First-principles data

1. silicon carbide (SiC) (space group F4̄3m), in shear on (111) along [1-10], other stresses relaxed: r2SCAN strain normal to the shear plane at 1.4% shear strain 0.0 %, strain normal to the shear plane at 3.5% shear strain 0.0 %, strain normal to the shear plane at 7% shear strain 0.1 %, strain normal to the shear plane at 10.5% shear strain 0.1 %, strain normal to the shear plane at 14% shear strain 0.2 %, strain normal to the shear plane at 17.5% shear strain 0.2 %
2. cobalt disilicide (CoSi₂) (space group Fm3̄m), fluorite-type structure, in biaxial tension in (100), equal strains in the plane, free along its normal: r2SCAN ε⊥ at biaxial strain ε∥ = 12% -8.6 %
3. gallium arsenide (GaAs) (space group F4̄3m), in shear on (001) along [100], other stresses relaxed: r2SCAN strain normal to the shear plane at 35% shear strain 4.3 %
4. gallium nitride (GaN) (space group P6₃mc), periodically ordered alloy containing 1 Al_Ga per 4 Ga lattice sites, wurtzite structure, neutral Ga3AlN4 cell of symmetry P3m1, Al fills whole (0001) planes, in shear on (10-10) along [-12-10], other stresses relaxed: r2SCAN strain normal to the shear plane at 21% shear strain 2.6 %, strain normal to the shear plane at 24.5% shear strain 3.1 %, strain normal to the shear plane at 28% shear strain 3.7 %, strain normal to the shear plane at 29.8% shear strain 3.9 %, strain normal to the shear plane at 31.5% shear strain 4.1 %
5. cadmium telluride (CdTe) (space group F4̄3m), in shear on (111) along [11-2], other stresses relaxed: r2SCAN strain normal to the shear plane at 42% shear strain -3.5 %, strain normal to the shear plane at 45.5% shear strain -3.9 %, strain normal to the shear plane at 49% shear strain -4.3 %, strain normal to the shear plane at 51.3% shear strain -4.6 %, strain normal to the shear plane at 52.5% shear strain -4.7 %, strain normal to the shear plane at 54.2% shear strain -4.9 %
6. silica (SiO₂) (space group P3₁21), α-quartz structure, in biaxial tension in (0001), equal strains in the plane, free along its normal: r2SCAN (remark: past the first instability in r2SCAN) ε⊥ at biaxial strain ε∥ = 34% -38.7 %, ε⊥ at biaxial strain ε∥ = 36% -39.4 %, ε⊥ at biaxial strain ε∥ = 38% -40.4 %, ε⊥ at biaxial strain ε∥ = 39% -40.7 %
7. nickel monoaluminide (NiAl) (space group Pm3̄m), in biaxial tension in (111), equal strains in the plane, free along its normal: r2SCAN (remark: past the first instability in r2SCAN) ε⊥ at biaxial strain ε∥ = 10% -3.1 %, ε⊥ at biaxial strain ε∥ = 12% -3.6 %, ε⊥ at biaxial strain ε∥ = 14% -3.9 %, ε⊥ at biaxial strain ε∥ = 16% -4.2 %, ε⊥ at biaxial strain ε∥ = 18% -4.5 %, ε⊥ at biaxial strain ε∥ = 20% -4.7 %
8. tantalum (Ta) (space group Im3̄m), in shear on (123) along [11-1], other stresses relaxed: r2SCAN strain normal to the shear plane at 11.4% shear strain -1.0 %, strain normal to the shear plane at 12.2% shear strain -1.2 %, strain normal to the shear plane at 14% shear strain -1.3 %, strain normal to the shear plane at 17.5% shear strain -1.0 %, strain normal to the shear plane at 21% shear strain -0.3 %, strain normal to the shear plane at 23% shear strain 0.3 %
9. MgO (space group Fm-3m), in shear on (110) along [001], other stresses relaxed: r2SCAN strain normal to the shear plane at 1.4% shear strain 0.0 %, strain normal to the shear plane at 3.5% shear strain 0.0 %, strain normal to the shear plane at 7% shear strain -0.2 %, strain normal to the shear plane at 10.5% shear strain -0.4 %, strain normal to the shear plane at 14% shear strain -0.6 %, strain normal to the shear plane at 17.5% shear strain -1.0 %
10. silicon (Si) (space group Fd3̄m), in shear on (111) along [1-10], other stresses relaxed: r2SCAN strain normal to the shear plane at 1.4% shear strain 0.0 %, strain normal to the shear plane at 3.5% shear strain 0.0 %, strain normal to the shear plane at 7% shear strain 0.1 %, strain normal to the shear plane at 10.5% shear strain 0.2 %, strain normal to the shear plane at 14% shear strain 0.3 %, strain normal to the shear plane at 17.5% shear strain 0.2 %
11. Nb (space group Im-3m), in shear on (123) along [-1-11], other stresses relaxed: r2SCAN (remark: the structure may change to another form before the highest stress) strain normal to the shear plane at 2.4% shear strain -1.7 %, strain normal to the shear plane at 3.5% shear strain -2.3 %, strain normal to the shear plane at 5.2% shear strain -2.2 %, strain normal to the shear plane at 7% shear strain -1.9 %, strain normal to the shear plane at 10.5% shear strain -1.6 %, strain normal to the shear plane at 14% shear strain -1.1 %
12. zirconium diboride (ZrB₂) (space group P6/mmm), AlB2-type structure, in shear on (10-11) along [-12-10], other stresses relaxed: r2SCAN strain normal to the shear plane at 29.8% shear strain 15.9 %
13. Ge (space group Fd-3m), in shear on (111) along [11-2], other stresses relaxed: r2SCAN strain normal to the shear plane at 21% shear strain 0.4 %, strain normal to the shear plane at 24.5% shear strain 0.4 %, strain normal to the shear plane at 28% shear strain 0.3 %, strain normal to the shear plane at 31.5% shear strain 0.1 %, strain normal to the shear plane at 35% shear strain -0.2 %, strain normal to the shear plane at 38.5% shear strain -0.5 %
14. AlN (space group P63mc), wurtzite structure, in shear on (10-10) along [0001], other stresses relaxed: r2SCAN strain normal to the shear plane at 21% shear strain -2.4 %, strain normal to the shear plane at 24.5% shear strain -3.3 %
15. TiN (space group Fm-3m), in shear on (001) along [100], other stresses relaxed: r2SCAN strain normal to the shear plane at 1.4% shear strain 0.0 %, strain normal to the shear plane at 3.5% shear strain 0.0 %, strain normal to the shear plane at 7% shear strain 0.1 %, strain normal to the shear plane at 10.5% shear strain 0.3 %, strain normal to the shear plane at 14% shear strain 0.7 %, strain normal to the shear plane at 17.5% shear strain 1.3 %
16. indium phosphide (InP) (space group F4̄3m), in shear on (111) along [-1-12], other stresses relaxed: r2SCAN (remark: past the first instability in r2SCAN) strain normal to the shear plane at 31.5% shear strain 2.6 %, strain normal to the shear plane at 35% shear strain 3.0 %, strain normal to the shear plane at 36.8% shear strain 3.2 %, strain normal to the shear plane at 38.5% shear strain 3.3 %